Calculated properties

DFT (r2SCAN) run on Zn replacing Si near the interface of an amorphous SiO₂ layer on amorphous InGaZnO₄, 2.3 Å into the amorphous SiO2 from interface 1, at a site bonded to 4 O (remark: one site in one model; one charge is only metastable; the same calculation in HSE06 missed its lab check) finished: transition level above valence band of amorphous InGaZnO4 (-1/-2) = 1.76 eV